First-principles data

compound; case; functional; result
gaseous Sn(OEt)⁺; singlet, cation of: ethoxotin; ωB97X-D3(BJ); interatomic distance d(Sn-O) 1.854 Å
the first transition state in the aqueous cleavage of the Sn-O bond of Sn(OH)3-OZn(OH)(H2O)2 (a cluster model of an oxide of In, Ga, Zn or Sn, such as IGZO or ITO) by H2O2 (keeping its O-O bond); "3 further explicit waters, etchant at 1 mol/L, a path on which the metal first binds the new group; at this point: Sn-O forms and H transfer"; B3LYP-D4/C-PCM; "Sn–O_LG distance (LG: leaving group) 2.073 Å; absolute value of the imaginary frequency 82 cm⁻¹; interatomic distance r(Sn-O) for the developing bond 3.137 Å; attack angle relative to the bond to the leaving group 80 °"
second intermediate in the aqueous cleavage of the Sn-O bond of Sn(OH)2F-OSn(OH)3 (a cluster model of SnO2) by HF with H3O⁺; "3 further explicit waters, etchant at 1 mol/L, its parts already together, a path on which the metal first binds the new group; at this point: with the bond whole and a new group other than water on the metal"; B3LYP-D4/C-PCM; Sn–O_LG distance (LG: leaving group) 2.385 Å
the transition state in the aqueous cleavage of the Sn-O bond of Sn(OH)3-OSn(OH)3 (a cluster model of SnO2) by water; "1 further explicit water, in pure water, hydrolysis; at this point: Sn-O breaks"; B3LYP-D4/C-PCM; "Sn–O_LG distance (LG: leaving group) 3.187 Å; absolute value of the imaginary frequency 78 cm⁻¹"
the second transition state in the aqueous cleavage of the Sn-O bond of Sn(OH)3-OIn(OH)2(H2O) (a cluster model of an oxide of In, Ga, Zn or Sn, such as IGZO or ITO) by HCl; "3 further explicit waters, etchant at 1 mol/L, its parts already together, a path on which the metal first binds the new group; at this point: Sn-O breaks"; B3LYP-D4/C-PCM; "Sn–O_LG distance (LG: leaving group) 3.382 Å; absolute value of the imaginary frequency 40 cm⁻¹"
the second transition state in the aqueous cleavage of the Sn-O bond of Sn(OH)3-OSn(OH)3 (a cluster model of SnO2) by oxalic acid; "3 further explicit waters, etchant at 1 mol/L, a path on which the metal first binds the new group; at this point: H transfer"; B3LYP-D4/C-PCM; "Sn–O_LG distance (LG: leaving group) 2.039 Å; absolute value of the imaginary frequency 543 cm⁻¹"
first transition state in the aqueous cleavage of the Sn-O bond of Sn(OH)3-OGa(OH)2(H2O) (a cluster model of an oxide of In, Ga, Zn or Sn, such as IGZO or ITO) by HF with H3O⁺; "3 further explicit waters, etchant at 1 mol/L, its parts already together, a path on which the metal first binds the new group; at this point: Sn-F forms"; B3LYP-D4/C-PCM; "Sn–O_LG distance (LG: leaving group) 2.083 Å; absolute value of the imaginary frequency 102 cm⁻¹; interatomic distance r(Sn-F) for the developing bond 3.005 Å; attack angle relative to the bond to the leaving group 82 °"
the third transition state in the aqueous cleavage of the Sn-O bond of Sn(OH)3-OSn(OH)3 (a cluster model of SnO2) by HF2⁻; "3 further explicit waters, etchant at 1 mol/L, a path on which the metal first binds the new group; at this point: Sn-O breaks"; B3LYP-D4/C-PCM; "Sn–O_LG distance (LG: leaving group) 3.095 Å; absolute value of the imaginary frequency 103 cm⁻¹"
third intermediate in the aqueous cleavage of the Sn-O bond of Sn(OH)3-OGa(OH)2(H2O) (a cluster model of an oxide of In, Ga, Zn or Sn, such as IGZO or ITO) by H2O2 (keeping its O-O bond); "3 further explicit waters, etchant at 1 mol/L, a path on which the metal first binds the new group; at this point: with the bond whole and a new group other than water on the metal"; B3LYP-D4/C-PCM; Sn–O_LG distance (LG: leaving group) 2.715 Å
the third transition state in the aqueous cleavage of the Sn-O bond of Sn(OH)3-OZn(OH)(H2O)2 (a cluster model of an oxide of In, Ga, Zn or Sn, such as IGZO or ITO) by HF2⁻; "3 further explicit waters, etchant at 1 mol/L, a path on which the metal first binds the new group; at this point: Sn-O breaks"; B3LYP-D4/C-PCM; "Sn–O_LG distance (LG: leaving group) 3.325 Å; absolute value of the imaginary frequency 61 cm⁻¹"
the second transition state in the aqueous cleavage of the Sn-O bond of Sn(OH)3-OSn(OH)3 (a cluster model of SnO2) by F⁻; "no further explicit waters, etchant at 1 mol/L, a path on which the metal first binds the new group; at this point: Sn-O breaks"; B3LYP-D4/C-PCM; "Sn–O_LG distance (LG: leaving group) 3.161 Å; absolute value of the imaginary frequency 79 cm⁻¹"